First-principles data

monoclinic Ca₃Al₂As₄ (space group C2/c, No. 15), lithium substitutional on calcium, at (0.12, 0.37, 0.98), Wyckoff 8f
functional: r2SCAN with HSE06 band edges
transition level above valence band (0/-1): 0.01 eV
transition level below conduction band (0/-1): 1.72 eV

baddeleyite-type hafnia, pair made of a calcium substitutional on hafnium and a vacant oxygen site
functional: DFT-HSE06
binding energy (positive if they attract) (Fermi level at mid-gap): 1.69 eV
binding energy (positive if they attract) (Fermi level at the conduction band's bottom): -0.31 eV

monoclinic LaV₃O₉ (space group P2₁/m, No. 11), chlorine substitutional on oxygen, Wyckoff position 2e at (0.07, 0.25, 0.35)
functional: r2SCAN with HSE06 band edges
remark: further charges may be stable
zero phonon line (hole capture at charge 0): 2.74 eV
relaxation energy (hole capture at charge 0): 0.88 eV
mean phonon energy (hole capture at charge 0): 75 meV
lower bound on the Huang Rhys factor (hole capture at charge 0): 11.7
classical barrier to nonradiative capture (hole capture at charge 0): 0.97 eV
emission peak if radiative (hole capture at charge 0): 1.85 eV

orthorhombic BaSi2 (space group Pnma), (010) surface, ending in Si over Ba2Si2
functional: DFT-r2SCAN
calculated gap at face: 1.03 eV